Computed values

When Mn7NiSi12P (Cc) is calculated with r2SCAN meta-GGA, the magnetic moment per atom is 0.00 μB/atom.
We ran r²SCAN+rVV10 on Gd<sub>2</sub>SnBr<sub>2</sub> (P-3m1, no. 164) and found that its cell volume per atom is 31.7 Å^3/atom.
When Ba<sub>2</sub>PdCd (Amm2, no. 38) is calculated with linear response in PBEsol, the dimensionless e-ph coupling constant is 0.42.
When Li<sub>2</sub>Cd<sub>2</sub>Zn (R-3m, no. 166) is calculated with r2SCAN meta-GGA, the spectral bandwidth of optical hyperbolicity is 0.00 eV, the C* is 7, the CIE 1976 lightness (L*) is 81, the a* (CIE 1976 L*a*b*) is 5, the yellowness (b*) is 4 and the lowest principal plasma energy is 6.30 eV.
When Pd<sub>5</sub>SiBi (P4/mmm, no. 123) is calculated with DFT (PBEsol), the electrical resistivity anisotropy ratio (max/min) is 1.01, the electrical resistivity due to phonon scattering at 300 K along the least resistive direction is 21.74 μΩ·cm, the line resistivity at 8 nm linewidth and 300 K (square cross-section) is 38.1 μΩ·cm, the electron momentum relaxation time at 300 K (Drude model) is 13.8 fs, the PBEsol plasma energy is 4.03 eV and the resistivity due to phonon scattering at 77 K, calculated with Ziman's formula is 4.24 μΩ·cm.
We ran r²SCAN+rVV10 on tetragonal CsSnI<sub>3</sub> and found that its electron band mass is 0.13 mₑ.
We ran r2SCAN meta-GGA on α-ZrF<sub>4</sub> and found that its E<sub>form</sub> is -4.04 eV atom⁻¹. In experiments on ZrF4 (monoclinic, C2/c), the formation enthalpy is -1911.3 kJ/mol, or -3.9619 eV/atom (298 K).
When CuBe<sub>2</sub>GaSe<sub>4</sub> (I-4, no. 82) is calculated with r2SCAN meta-GGA, the ρ is 5.02 g/cm3, the energy relative to the most stable decomposition products is 18 meV atom⁻¹ and the cohesive energy of the solid is 3.79 eV atom⁻¹.
When KAu(BrO3)4 (P1) is calculated with r2SCAN meta-GGA, the magnetic moment per atom is 0.00 μB/atom.
We ran r2SCAN meta-GGA on LaAgSe<sub>2</sub> (P2<sub>1</sub>/c, no. 14) and found that its cell volume per atom is 25.4 Å^3/atom.
When Nb<sub>2</sub>OCl<sub>7</sub> (P-1, no. 2) is calculated with r²SCAN+D4, the ρ is 2.97 g/cm3.
We ran HSE06 hybrid DFT on CsNaZnTe<sub>2</sub> (C2/c, no. 15) and found that its calculated lowest direct bandgap is 2.74 eV.
We ran r²SCAN+rVV10 on B<sub>2</sub>SO<sub>6</sub> (I-42d, no. 122) and found that its magnetic moment per atom is 0.00 μB/atom.
When CsK4LiSb2 (P63/mmc) (gap: G0W0, wavelength: 589, thickness: 50) is calculated with r²SCAN+rVV10 with independent particles and G0W0's gap, the spread of the absorption onset energy E<sub>onset</sub> between polarisations is 0.06 eV, the linear absorption coefficient at a wavelength of 589 nm is 5.97 per μm, the photovoltaic efficiency limit for an absorber thickness of 50 nm is 13.6 % and the high-frequency dielectric constant ε<sub>∞</sub> in the independent-particle approximation is 5.44.
We ran r2SCAN meta-GGA on RbTaF<sub>6</sub> (R-3, no. 148) and found that its ε<sub>∞</sub> (r2SCAN) is 2.12.
We ran r²SCAN+rVV10 on KTlCl<sub>2</sub> (P4/mmm, no. 123) (remark: without LO-TO splitting) and found that its highest phonon wavenumber at q = 0 (without LO–TO splitting) is 176 1/cm.
We ran PBEsol, quasi-harmonic to first order on Ag<sub>2</sub>Al (Pnma, no. 62) and found that its PBEsol coefficient of linear thermal expansion (CLTE) at 300 K, averaged over the three axes is 17.9 ppm/K, its average α<sub>L</sub> (PBEsol, 300–1000 K) is 18.4 ppm/K, its average Grüneisen parameter at 300 K (PBEsol) is 2.43 and its PBEsol thermal pressure coefficient at 300 K is 5.99 MPa/K. In the lab, Ag2Al (P63/mmc) shows a linear thermal expansion coefficient of 23 10⁻⁶/K (293 K, polycrystalline average derived from measured a- and c-axis expansion, X-ray diffraction).
When ScZrRhPd (F-43m, no. 216) is calculated with r2SCAN meta-GGA, the E<sub>form</sub> is -0.83 eV atom⁻¹.
We ran r²SCAN with independent particles and HSE06's gap, at 589 nm on CaIrO3-type Al2O3 (Cmcm) and found that its refractive index at 589 nm is 1.78. Experimentally, Al2O3 (sapphire, R-3c) has a refractive index of 1.7 (infrared window).
We ran r2SCAN meta-GGA on LuPd2Au (P42/mmc) and found that its magnetic moment per atom is 0.00 μB/atom.
We ran r2SCAN meta-GGA on RuOsSi<sub>2</sub> (P2<sub>1</sub>, no. 4) and found that its low-frequency dielectric constant is 40.1.
We ran r2SCAN meta-GGA on BaRh<sub>3</sub>Ga<sub>2</sub> (P6/mmm, no. 191) and found that its magnetic moment per atom is 0.00 μB/atom.
We ran r²SCAN+rVV10 on CaHgO<sub>2</sub> (R-3m, no. 166) and found that its cell volume per atom is 17.0 Å^3/atom.
We ran HSE06 hybrid DFT on CrSCl (F-43m, no. 216) and found that its calculated lowest direct bandgap is 2.91 eV.